Simulation summary

Task: estimate the HSE06+D3 result for As2Se2S [Cm, no. 8].
Answer: volume 23.3 Å³ per atom

Task: estimate the r²SCAN result for ZrOsSi [P-62m].
Answer: density 10.75 g/cm³, cohesive energy 7.06 eV/atom and states at Fermi level 0.443 per eV per atom

Task: estimate the r²SCAN+U result for LuBi2InO6 [R3, no. 146].
Answer: volume 14.9 Å³ per atom

Task: estimate the r²SCAN result for Co2Ni2H [P-3m1, no. 164].
Answer: formation energy 0.07 eV per atom